| formula | system | method | remark | vibrational frequency in the harmonic approximation [cm^-1] |
|---|---|---|---|---|
| SiO₂(101) (α-cristobalite, 4.9 single silanols/nm²) | band of the O-H stretch of weakly hydrogen-bonded OH bonded to Si (one mode per cell) at the reacting site before the step Ta-O-H* + HfCl4 → Ta-O-HfCl3* + HCl (earlier: TaCl5 binds at O-H and loses Cl as HCl, then H2O replaces the grafted group's Cl with OH, releasing HCl (four times)), 1.6 nm² surface cell | PBEsol | such values missed their lab check in r2SCAN+rVV10 | 3472 |